Simulation summary

Na<sub>7</sub>MnAs<sub>4</sub> (#111), at 1 GPa | DFT-PBEsol (remark: doubtful) | mean density of states in a window of roughly ±0.4 eV centred on E<sub>F</sub>: 0.399 states/eV per atom | spin polarization near the Fermi level: 61.87 %
YTaAg<sub>3</sub>Ga<sub>3</sub> (#115), +1.5% (110) biaxial strain | DFT-r2SCAN | E(ε) − E(0): 4.018 meV atom⁻¹ | ⟨σ<sub>∥</sub>⟩ (tension positive): 2.276 GPa
PdNi<sub>2</sub> (#15), -0.8% (010) biaxial strain | DFT-PBEsol | total magnetic moment per atom: 0.58 μB/atom
HfSnO<sub>4</sub> (#59), at 8 GPa | DFT-PBEsol | a-axis length: 3.504 Å | b-axis lattice constant: 3.545 Å | cell parameter along the c axis: 10.34 Å | ρ: 9.343 g/cc | nearest-neighbor distance averaged over all atoms: 2.032 Å
Ba<sub>2</sub>TaTiO<sub>6</sub> (#123) | DFT-r2SCAN | heat of formation: -3.36 eV/atom
TaW<sub>3</sub>N<sub>4</sub> (#164) | DFT-PBE | V/N: 10.4 Å3/atom
Hf<sub>2</sub>N<sub>2</sub>S (#194) | HSE06@PBE | computed minimum vertical band gap: 2.965 eV
Li<sub>2</sub>PdBr<sub>4</sub> (#123) | RPBE | computed energy gap: 0.74 eV